Computed values

Within PBE+D3(BJ), a sheet of VSSe (P6₃mc, hexagonal) (1 layer thick) is found to have a mean distance to the nearest neighbour of 2.398 Å, a height between the outermost atoms of 3.099 Å and a lattice constant a of 3.223 Å.

Within PBE, the zinc-blende cadmium sulphide (110) surface (d_slab = 18.8 Å) is found to have a mean distance to the nearest neighbour of 2.531 Å, a distance between the film's outermost nuclei of 17.04 Å and a shortest distance between two atoms of 2.477 Å.

Within PBE, the (11-20) surface of Ga2S3 (R-3c) (6.2 Å film) is found to have a mean distance to the nearest neighbour of 2.314 Å, a distance between the film's outermost nuclei of 5.290 Å and a shortest distance between two atoms of 2.286 Å.

Within PBEsol, the (010) surface of Hf2NbTi2C5 (Imm2) (8.9 Å film) is found to have a mean distance to the nearest neighbour of 2.164 Å, a distance between the film's outermost nuclei of 6.851 Å and a shortest distance between two atoms of 2.067 Å.

Within PBEsol, a (0001) film of IrRu₂ (thickness ≈ 13 Å, indexed as {111} in the underlying cubic cell, Ag substituted for the outermost Ru) is found to have a mean distance to the nearest neighbour of 2.661 Å, a height between the outermost atoms of 11.36 Å and a distance from a replaced site to the nearest atom of the rest of the film of 2.890 Å.

Within PBE, the SnPbSTe (112̄0) surface (R3m, rhombohedral) (d_slab = 8.8 Å) is found to have a mean distance to the nearest neighbour of 2.768 Å, a distance between the film's outermost nuclei of 6.879 Å and a shortest distance between two atoms of 2.633 Å.

Within PBE, the (100) surface of SnSb (tin antimonide) (P4/mmm, tetragonal) (d_slab = 18.6 Å) is found to have a mean distance to the nearest neighbour of 3.051 Å, a distance between the film's outermost nuclei of 15.63 Å and a shortest distance between two atoms of 2.982 Å.

the Nb₂CTe (100) surface (Imm2, orthorhombic) (d_slab = 8.0 Å) was studied in PBE, where its mean distance to the nearest neighbour equals 2.307 Å, its distance between the film's outermost nuclei equals 7.675 Å and its shortest distance between two atoms equals 1.978 Å.

The (11-20) surface of TaCu (R-3m) (5.6 Å film) was studied in PBE, where its mean distance to the nearest neighbour equals 2.592 Å, its distance between the film's outermost nuclei equals 3.900 Å and its shortest distance between two atoms equals 2.540 Å.

A (001) film of MgSiO3 (about 7 Å thick, with S for the outermost O) was studied in PBE, where its mean distance to the nearest neighbour equals 1.879 Å, its height between the outermost atoms equals 7.874 Å and its distance from a replaced site to the nearest atom of the rest of the film equals 2.140 Å.

Within PBE+D3(BJ), a sheet of Hg₆Si₂O₇ (C2/m, monoclinic) (1 layer thick) is found to have a mean distance to the nearest neighbour of 1.828 Å, a height between the outermost atoms of 4.373 Å, a lattice constant a of 5.569 Å and a lattice constant b of 9.802 Å.

Within PBEsol, the GaInO₃ II (101̄0) surface (d_slab = 8.6 Å) is found to have a mean distance to the nearest neighbour of 1.967 Å, a distance between the film's outermost nuclei of 7.842 Å and a shortest distance between two atoms of 1.826 Å.

A sheet of VTa₃Se₈ (C2/m, monoclinic) (1 layer thick) was studied in PBE+D3(BJ), where its mean distance to the nearest neighbour equals 2.541 Å, its height between the outermost atoms equals 3.436 Å, its lattice constant a equals 3.427 Å and its lattice constant b equals 11.82 Å.

the ordered Cd₀.₈Zn₀.₂Te (112̄0) surface (R3m, rhombohedral) (d_slab = 9.1 Å) was studied in r2SCAN, where its mean distance to the nearest neighbour equals 2.738 Å, its distance between the film's outermost nuclei equals 7.493 Å and its shortest distance between two atoms equals 2.592 Å.

the Ag₂Li (001) surface (P2/m, monoclinic) (d_slab = 20.2 Å) was studied in LDA, where its mean distance to the nearest neighbour equals 2.686 Å, its distance between the film's outermost nuclei equals 19.07 Å and its shortest distance between two atoms equals 2.548 Å.

Within PBEsol, the (110) surface of Sr (strontium) (Im3̄m, cubic) (d_slab = 6.6 Å) is found to have a mean distance to the nearest neighbour of 3.900 Å, a distance between the film's outermost nuclei of 3.121 Å and a shortest distance between two atoms of 3.900 Å.

Within rev-vdW-DF2, a sheet of MoSeTe (P6₃mc, hexagonal) (number of layers: 2) is found to have a mean distance to the nearest neighbour of 2.611 Å, a height between the outermost atoms of 10.31 Å and a mean spacing of the layers of 6.816 Å.

the rock-salt scandium mononitride (001) surface (d_slab = 6.8 Å) was studied in PBE, where its mean distance to the nearest neighbour equals 2.200 Å, its distance between the film's outermost nuclei equals 4.418 Å and its shortest distance between two atoms equals 2.191 Å.

Within PBE, the (111) surface of Cu2O (Pn-3m) (9.9 Å film) is found to have a mean distance to the nearest neighbour of 1.869 Å, a distance between the film's outermost nuclei of 8.876 Å and a shortest distance between two atoms of 1.842 Å.

Within PBE, the (001) surface of rutile-type ZrO2 (P42/mnm) (8.2 Å film) is found to have a mean distance to the nearest neighbour of 2.020 Å, a distance between the film's outermost nuclei of 6.469 Å and a shortest distance between two atoms of 1.966 Å.

Within r2SCAN, the Zn₂CaP₂ (112̄0) surface (P3̄m1, trigonal) (d_slab = 4.0 Å) is found to have a mean distance to the nearest neighbour of 2.437 Å, a distance between the film's outermost nuclei of 2.182 Å and a shortest distance between two atoms of 2.333 Å.

the ordered RuGe₀.₅Si₀.₅ (100) surface (P2₁, monoclinic) (d_slab = 9.5 Å) was studied in PBEsol, where its mean distance to the nearest neighbour equals 2.435 Å, its distance between the film's outermost nuclei equals 8.046 Å and its shortest distance between two atoms equals 2.382 Å.

the TiBi₂MgO₆ (112̄0) surface (R3̄, rhombohedral) (d_slab = 5.6 Å) was studied in PBEsol, where its mean distance to the nearest neighbour equals 1.962 Å, its distance between the film's outermost nuclei equals 5.530 Å and its shortest distance between two atoms equals 1.726 Å.

Within r2SCAN+D3(BJ), a sheet of ordered SnS₀.₅Se₁.₅ (P2₁/m, monoclinic) (number of layers: 2) is found to have a mean distance to the nearest neighbour of 2.648 Å, a height between the outermost atoms of 9.272 Å and a mean spacing of the layers of 6.135 Å.

Within PBE, the ordered Hf₀.₅Ti₀.₅Ge (010) surface (Amm2, orthorhombic) (d_slab = 5.8 Å) is found to have a mean distance to the nearest neighbour of 2.679 Å, a distance between the film's outermost nuclei of 4.204 Å and a shortest distance between two atoms of 2.635 Å.

the Ca₂NI (112̄0) surface (R3̄m, rhombohedral) (d_slab = 5.6 Å) was studied in PBEsol, where its mean distance to the nearest neighbour equals 2.521 Å, its distance between the film's outermost nuclei equals 4.780 Å and its shortest distance between two atoms equals 2.178 Å.

Within r2SCAN, the high-pressure rhombohedral KO₃Cl (112̄0) surface (d_slab = 5.7 Å) is found to have a mean distance to the nearest neighbour of 1.736 Å, a distance between the film's outermost nuclei of 4.742 Å and a shortest distance between two atoms of 1.487 Å.

The (110) surface of BaPbSO6 (F-43m) (5.9 Å film) was studied in PBE (remark: doubtful: the cells may differ in a second way, such as a distortion that only some of them made, so their differences needn't come from the stated change), where its mean distance to the nearest neighbour equals 1.844 Å, its distance between the film's outermost nuclei equals 4.212 Å and its shortest distance between two atoms equals 1.624 Å.

The (101) surface of Pt2Si (I4/mmm) (9.8 Å film) was studied in PBEsol, where its mean distance to the nearest neighbour equals 2.392 Å, its distance between the film's outermost nuclei equals 7.683 Å and its shortest distance between two atoms equals 2.354 Å.

Within r2SCAN, the (010) surface of Ga3AlAs2P2 (Cm) (5.9 Å film) is found to have a mean distance to the nearest neighbour of 2.367 Å, a distance between the film's outermost nuclei of 4.465 Å and a shortest distance between two atoms of 2.316 Å.

the face-centered cubic lithium metal (110) surface (d_slab = 9.2 Å) was studied in PBEsol, where its mean distance to the nearest neighbour equals 3.035 Å, its distance between the film's outermost nuclei equals 7.667 Å and its shortest distance between two atoms equals 3.035 Å.

The (111) surface of Cs₂SnI₆ (cesium hexaiodostannate) (Fm3̄m, cubic) (d_slab = 7.0 Å) was studied in PBE, where its mean distance to the nearest neighbour equals 3.154 Å, its distance between the film's outermost nuclei equals 3.377 Å and its shortest distance between two atoms equals 2.916 Å.